Computed values

Calculations on a neutral Ru-on-Ir antisite in RuIrO$_4$ [No. 113] (24-atom host supercell) with PBEsol yield a D(E) averaged from about 0.4 eV below to about 0.4 eV above E$_F$ of 0.525 states/eV per atom.
Calculations on P substituting for Se in Cu$_3$SSe$_2$ [No. 63] (substituted fraction x = 1/12) with PBE+D3(BJ) yield a D(E) averaged from about 0.4 eV below to about 0.4 eV above E$_F$ of 0.375 states/eV per atom.
Calculations on Mg substituting for Ti in FeB-type TiSi (dopant: Mg, 12.5%) with PBE yield a D(E) averaged from about 0.4 eV below to about 0.4 eV above E$_F$ of 0.458 states/eV per atom.
With PBEsol, we obtain for C substituting for P (next to 1 Mo, 3 Ta and 2 W) in TaWMoP$_3$ [No. 8] (dopant: C, 5.56%) a D(E) averaged from about 0.4 eV below to about 0.4 eV above E$_F$ of 0.430 states/eV per atom.
With rSCAN, we obtain for Hg substituting for Al (next to 6 Al and 6 Ti) in TiNbAlC [P-6m2] (1 in 8) a D(E) averaged from about 0.4 eV below to about 0.4 eV above E$_F$ of 0.321 states/eV per atom.
With LAK, we obtain for Si substituting for Al in C11b Cr$_2$Al (dopant: Si, 11.1%) a D(E) averaged from about 0.4 eV below to about 0.4 eV above E$_F$ of 0.666 states/eV per atom.
With PBE, we obtain for a neutral vacancy on the B sublattice (6-fold site) in NbFeB [No. 157] (27-atom host supercell) a D(E) averaged from about 0.4 eV below to about 0.4 eV above E$_F$ of 0.505 states/eV per atom, a DOS spin polarization near E$_F$ of 11.17 % and a largest local spin magnetic moment μ$_{spin}$ of 0.454 μB.
With PBE, we obtain for a neutral vacancy on the Ta sublattice in TaTi$_3$Si$_2$Ge$_2$ [No. 47] (32-atom host supercell) a D(E) averaged from about 0.4 eV below to about 0.4 eV above E$_F$ of 0.651 states/eV per atom.
Calculations on SnGe [I-4m2] (under +1.5% of biaxial strain in the (001) plane) with PBE yield a D(E) averaged from about 0.4 eV below to about 0.4 eV above E$_F$ of 0.074 states/eV per atom.
Calculations on Zr substituting for La in Mg$_3$La [No. 225] (substituted fraction x = 1/8) with r2SCAN (remark: doubtful) yield a D(E) averaged from about 0.4 eV below to about 0.4 eV above E$_F$ of 0.457 states/eV per atom.
Calculations on MoPAs [No. 8] with r2SCAN yield a D(E) averaged from about 0.4 eV below to about 0.4 eV above E$_F$ of 0.293 states/eV per atom.
With r2SCAN, we obtain for a neutral Nb-on-In antisite in Nb$_2$InC MAX phase (32-atom host supercell) a D(E) averaged from about 0.4 eV below to about 0.4 eV above E$_F$ of 0.407 states/eV per atom.
Calculations on a neutral vacancy on the Co sublattice in TiCoSi [No. 157] (27-atom host supercell) with WC yield a D(E) averaged from about 0.4 eV below to about 0.4 eV above E$_F$ of 0.739 states/eV per atom.
With PBEsol, we obtain for a neutral vacancy on the Sc sublattice in CsScBr$_2$Cl [No. 65] (biaxially strained by +2.25% in the (110) plane, cell of 30 atoms) a D(E) averaged from about 0.4 eV below to about 0.4 eV above E$_F$ of 0.401 states/eV per atom.
With PBEsol, we obtain for Mo$_4$FeCoB$_4$ [No. 83] a D(E) averaged from about 0.4 eV below to about 0.4 eV above E$_F$ of 0.648 states/eV per atom, a DOS spin polarization near E$_F$ of -12.38 % and a largest local spin magnetic moment μ$_{spin}$ of 1.804 μB.
With PBEsol, we obtain for a neutral In vacancy (next to 8 In and 2 Ni) in KNi2In9 [P6/mmm] (24-atom cell) a D(E) averaged from about 0.4 eV below to about 0.4 eV above E$_F$ of 0.353 states/eV per atom.